{"compound": "isolated slab with 3 metal-atom layers built from bulk P21/c Hf0.5Zr0.5O2 in the (100) orientation", "system": "interleaved Hf and Zr atomic planes, adsorbate-free", "method": "one-shot HSE06 on r2SCAN+rVV10 orbitals and geometries", "remark": "not checked against measurements; it may have no barrier to the lower form; only metastable", "surface energy (mean of both faces) [J/m2]": 2.1, "energy relative to the bulk monoclinic (P21/c) phase [meV per cation]": 1182.7}
{"compound": "isolated slab with 12 metal-atom layers built from bulk P21/c ZrO2 in the (101) orientation", "system": "unpassivated", "method": "LDA on r2SCAN+rVV10 geometries", "remark": "not checked against measurements", "surface energy (mean of both faces) [J/m2]": 1.9, "energy relative to the bulk monoclinic (P21/c) phase [meV per cation]": 400.6, "magnitude of the difference between its faces' vacuum levels [eV]": 0.01}
{"compound": "slab model of the tetragonal HfO2 (101) surface (P42/nmc, free-standing, 5 cation layers)", "system": "4 oxygen per 45 Å² of each face exchanged for 2 fluorine apiece, indices for lattice parameters 3.6, 3.6 and 5.2 Å", "method": "PBEsol on r2SCAN+rVV10 geometries", "remark": "not checked against measurements; it may have no barrier to the lower form; only metastable", "surface energy (mean of both faces, relative to the crystal and free HF and H2O at 0 K) [J/m2]": -0.8, "energy relative to the bulk monoclinic (P21/c) phase and free HF and H2O at 0 K [meV per cation]": -98.0, "energy change from the bare film (per O replaced by 2 F, taking up HF and giving off H2O, negative if favorable) [eV]": -1.448, "magnitude of the difference between its faces' vacuum levels [eV]": 0.00}